Computed values

HSE06 ΔSCF on r2SCAN geometries gives an O atom (neighbours Ga at 1.83 Å (which has 4 O), Ga at 1.87 Å (4 O), In at 2.00 Å (5 O)) in amorphous In-Ga-Zn oxide (In:Ga:Zn = 2:3:1) (defect-free, quenched sample 4) (remark: not checked against measurements; a learned potential made the glass) an O 1s binding energy relative to the average for oxygen in the defect-free film of 0.53 eV.

r2SCAN ΔSCF on r2SCAN+rVV10 geometries predicts that an O atom (bonded to H, and to Ta of the surface) of intact adsorbed OH on clean c-TaN(100) with a distorted structure (coverage 0.65 per nm²) (remark: not checked against measurements; the thin slab distorts; the surface is metastable, as it has a lower form; the slab is probably too thin, so it may be 0.4 eV off) has a XPS chemical shift of O 1s vs. O bonded to 2 H in H2O(g) (adsorbate-free surface work function added) of -5.19 eV, an O 1s binding-energy shift excluding final-state relaxation, with the pre-adsorption surface work function added (reference: O bonded to 2 H in gas-phase H2O) of -0.74 eV and a final-state (FS) term of the O 1s CLS (ref. O bound to 2 H in H2O gas, adsorbate-free surface WF added) of -4.45 eV.

PBEsol ΔSCF on r2SCAN geometries gives a Pb_Ga center in beta-gallium(III) oxide in C2/m, no. 12 (charge -1, on the Ga site with 6 O at 1.94 to 2.07 Å, atom: O with 2 Ga at 1.79 Å and 1 Pb at 2.28 Å, 2.3 Å from the defect) (remark: such values missed their lab check) an O 1s core-level shift relative to the same site in the perfect crystal of -1.18 eV and an O 1s binding energy minus its site-averaged value in the defect-free lattice of -1.07 eV.

PBEsol ΔSCF on HSE06 geometries gives an O atom (bonded to 3 Al at 1.78 to 1.87 Å; 2.9 Å from the defect's centre; 2.3 Å into the amorphous Al2O3 from the interface) at a Ga dangling bond (backed by two As and one O) with added OH (charge 0; 0.2 Å into the amorphous Al2O3 from the interface) in a stack of Al2O3-covered, cation-terminated In0.5Ga0.5As(001) (remark: atoms' shifts narrowly missed their lab check; one small model of the interface; the alloy is an ordered stand-in) an O 1s XPS peak shift toward higher binding energy from the average position inside the amorphous Al2O3 before the defect is introduced of -0.08 eV, an initial-state component of the O 1s binding-energy shift, referenced to the average peak position inside the pristine a-Al2O3 of 0.19 eV and a final-state contribution to the O 1s core-level shift relative to the mean line inside defect-free amorphous Al2O3 of -0.27 eV.

HSE06 ΔSCF on r2SCAN geometries predicts that an O atom (of a hydroxyl; neighbours Ga at 2.07 Å (which has 4 O), In at 2.20 Å (6 O), In at 2.26 Å (7 O); H at 0.979 Å; 0.98 Å from the defect) at interstitial H (charge -1; as a hydroxyl; nearest metals Ga at 2.6 Å, Ga at 2.6 Å, In at 2.6 Å, Ga at 2.6 Å and In at 2.7 Å) in a-In–Ga–Zn–O with cation ratio In:Ga:Zn = 3:2:1 (remark: a learned potential made the glass; it may ionize in a larger cell; metals trap two of the electrons, and in HSE06 such forms are almost never as stable as charge +1; without the cell's charged background, about 0.2 eV higher per unit of positive charge) has an O 1s binding energy relative to the average for oxygen in the defect-free film of 1.09 eV.

HSE06 ΔSCF on r2SCAN geometries predicts that an O atom (neighbours Ga at 1.85 Å (which has 4 O), In at 2.14 Å (5 O), In at 2.18 Å (5 O); 2.61 Å from the defect) at an O vacancy (charge 0; the missing O was bonded to 3 In and 1 Ga; nearest metals In at 1.5 Å, In at 2.4 Å, Ga at 2.5 Å, In at 2.6 Å and In at 2.8 Å) in a-In-Ga-O (cation ratio In:Ga = 3:1) (remark: not checked against measurements; a learned potential made the glass; it may ionize in a larger cell; includes a lasting rearrangement of the glass) has an O 1s binding energy relative to the average for oxygen in the defect-free film of 0.06 eV.

r2SCAN ΔSCF on HSE06 geometries gives an O atom (bonded to 3 Al at 1.76 to 1.79 Å; 4.6 Å from the defect's centre; 3.4 Å into the amorphous Al2O3 from the interface) at an O vacancy (charge 0; 5.1 Å into the amorphous Al2O3 from the interface) in a stack of bilayer of a-HfO2 on top of a-Al2O3 (remark: atoms' shifts narrowly missed their lab check; one small model of the interface) an O 1s core-level shift (CLS) referenced to the same atom in the defect-free cell of -0.16 eV.

r2SCAN ΔSCF gives an O atom (neighbours Zn at 1.91 Å (which has 2 O), Zn at 2.00 Å (4 O), Zn at 2.09 Å (4 O), In at 2.24 Å (6 O); 2.84 Å from the defect) at an O vacancy (charge 0; the missing O was bonded to 1 In and 3 Zn; nearest metals Zn at 1.3 Å, Zn at 1.5 Å, Zn at 2.1 Å, In at 2.6 Å and In at 3.4 Å) in amorphous In-Zn oxide (In:Zn = 1:5) (remark: not checked against measurements; a learned potential made the glass; includes a lasting rearrangement of the glass) an O 1s binding energy relative to the average for oxygen in the defect-free film of 0.19 eV.

PBEsol ΔSCF on HSE06 geometries gives an O atom (bonded to 1 H at 1.01 Å, 2 Hf at 2.27 to 2.33 Å and 1 In at 2.36 Å; bonded to the added H; 0.5 Å into the amorphous HfO2 from the interface) at an O vacancy with added 2 H (charge +4; at the interface) in a stack of bilayer of a-HfO2 on top of a-In3GaZn2O8 (remark: atoms' shifts narrowly missed their lab check; one small model of the interface; includes a wider rearrangement of the stack; the passivant doesn't stay bonded at the defect) an O 1s XPS peak shift toward higher binding energy from the average position inside the amorphous HfO2 before the defect is introduced of 1.58 eV, an initial-state component of the O 1s binding-energy shift, referenced to the average peak position inside the pristine a-HfO2 of 1.39 eV and a final-state contribution to the O 1s core-level shift relative to the mean line inside defect-free amorphous HfO2 of 0.19 eV.

r2SCAN ΔSCF predicts that an O atom (neighbours Ga at 1.83 Å (which has 4 O), In at 2.06 Å (5 O), In at 2.11 Å (5 O); 2.66 Å from the defect) at an O vacancy (charge +2; the missing O was bonded to 2 In and 1 Ga; nearest metals In at 2.3 Å, Ga at 2.6 Å, In at 2.8 Å, Zn at 3.0 Å and In at 3.8 Å) in amorphous In-Ga-Zn oxide (In:Ga:Zn = 4:1:1) (remark: not checked against measurements; a learned potential made the glass; without the cell's charged background, about 0.2 eV higher per unit of positive charge) has an O 1s binding energy relative to the average for oxygen in the defect-free film of 0.24 eV.

r2SCAN ΔSCF predicts that an O atom (neighbours Ga at 1.85 Å (which has 4 O), In at 2.01 Å (5 O), In at 2.09 Å (5 O)) in a-In–Ga–Zn–O with cation ratio In:Ga:Zn = 1:2:1 (defect-free, quenched sample 5) (remark: not checked against measurements; a learned potential made the glass) has an O 1s binding energy relative to the average for oxygen in the defect-free film of -0.62 eV.

r2SCAN ΔSCF predicts that an O atom (neighbours Ga at 1.85 Å (which has 3 O), Ga at 1.90 Å (4 O), Ga at 1.90 Å (4 O); 1.91 Å from the defect) at an O vacancy holding one H (charge +1; as H on metal; the missing O was bonded to 3 Ga; nearest metals Ga at 1.8 Å, Ga at 1.9 Å, Ga at 2.5 Å, Zn at 3.4 Å and Zn at 3.6 Å) in a-Ga-Zn-O (cation ratio Ga:Zn = 1:2) (remark: not checked against measurements; a learned potential made the glass; includes a lasting rearrangement of the glass; without the cell's charged background, about 0.2 eV higher per unit of positive charge) has an O 1s binding energy relative to the average for oxygen in the defect-free film of 0.92 eV.

HSE06 ΔSCF on r2SCAN geometries predicts that an O atom (neighbours Ga at 1.85 Å (which has 4 O), Ga at 1.89 Å (5 O), Ga at 2.06 Å (6 O)) in a-Ga-Zn-O (cation ratio Ga:Zn = 5:1) (defect-free, quenched sample 6) (remark: not checked against measurements; a learned potential made the glass) has an O 1s binding energy relative to the average for oxygen in the defect-free film of -0.44 eV.

LAK ΔSCF on r2SCAN geometries gives the O atom (of those within 4 Å) whose 1s level changes most at an O vacancy (charge 0) in a-In–Ga–Zn–O with cation ratio In:Ga:Zn = 2:1:1 (remark: not checked against measurements; a learned potential made the glass; some sites may ionize in a larger cell; some sites include a lasting rearrangement of the glass) a ΔEB(O 1s) relative to the O average in the defect-free film (mean of 33 sites) of -0.06 eV, a ΔBE(O 1s) relative to the O mean in the defect-free film (min of 33 sites) of -0.75 eV, an O 1s binding energy minus its mean over O atoms in the defect-free film, highest of 33 sites of 0.68 eV, a 1σ width of the O 1s core-level shift (CLS) distribution for 33 sites of 0.36 eV and an average O 1s binding energy shift of the 6 O atoms coordinated by 2 In, 1 Ga and 1 Zn, with respect to the O average in the defect-free film of 0.17 eV.

LAK ΔSCF on r2SCAN geometries predicts that an O atom (bonded to 2 Hf at 2.08 Å and 2 Mo at 2.27 to 2.41 Å; 2.4 Å from the defect's centre; 1.9 Å into the monoclinic HfO2(010) from the electrode's outer plane) at an O vacancy (4.3 Å into the monoclinic HfO2(010) from the electrode's outer plane) in a stack of Mo(110)/m-HfO2(010)/Mo(110) stack with 5.6 extra O atoms per nm² (remark: atoms' shifts narrowly missed their lab check; one small model of the interface; a lower structure may be missing; the shift's zero is unsure by a few tenths of an eV) has an O 1s binding energy minus its mean over atoms 3 to 5.5 Å from the metal in monoclinic HfO2(010) without the defect of -0.31 eV.

PBEsol ΔSCF on r2SCAN geometries predicts that the P_Si–V_Zr center in zircon (ZrSiO4) (charge -3, atom: O with 1 P at 1.50 Å and 1 Zr at 2.10 Å, 1.5 Å from the defect) (remark: such values missed their lab check) has an O 1s XPS chemical shift relative to the defect-free host of -0.53 eV.